First-principles data

Formula, System, Theory, Remark, Solute segregation energy from the preferred site in bulk iridium (negative for binding) [eV]
C diffusion along the coherent interface of Ir(111) with Ru(0001), "1:1 coincidence cell, rotation angle 0°, Ru strained by 0.5% and 0.5%", r²SCAN, this method missed its lab check; an idealized interface, -0.50